DFT results

1. InGa4P4Sb (R3m): GGA-PBEsol heat of formation -0.23 eV/atom
2. NbOI3 (C2/m): MACE-MPA-0+D3(BJ) (machine-learned potential) heat of formation -1.36 eV/atom
3. Al1 As1 H1 Rb1 (P3m1, #156): WC heat of formation -0.45 eV/atom
4. Mo4 Pt1 Rh3 (Cmm2, #35): optPBE-vdW heat of formation -0.25 eV/atom
5. Al1 Co4 Ga2 Ge1 (Pmmm, #47): PET-OMat-S (machine-learned potential) heat of formation -0.30 eV/atom
6. O4 Si1 Ti1 (I-4, #82): HSE06 hybrid DFT heat of formation -3.09 eV/atom
7. Ba1 Hf1 Li2 S1 Se3 (Cm, #8): GGA-PBEsol heat of formation -1.48 eV/atom
8. Be1 Br3 Cl1 Cu2 (Cm, #8): GGA-PBEsol heat of formation -0.73 eV/atom
9. Al2 Co3 V1 (P4/mmm, #123): GGA-PBEsol heat of formation -0.45 eV/atom
10. Al1 In2 P3 (Cm, #8): GGA-PBEsol heat of formation -0.06 eV/atom
11. Ag2 In1 Sc1 (Fm-3m, #225): GGA-PBEsol heat of formation -0.36 eV/atom
12. Au1 Ba1 Ge2 Si1 (I4mm, #107): r2SCAN+SOC heat of formation -0.46 eV/atom
13. N1 Sc3 Zn1 (P63/m, #176): GGA-PBEsol heat of formation -0.94 eV/atom
14. Zr2NbN3 (P-3m1): GGA-PBEsol heat of formation -1.68 eV/atom
15. Hf1 Pd1 Sb3 Ta1 (I212121, #24): r2SCAN+SOC heat of formation -0.32 eV/atom
16. Ti3WCN (Imm2): GGA-PBEsol heat of formation -0.87 eV/atom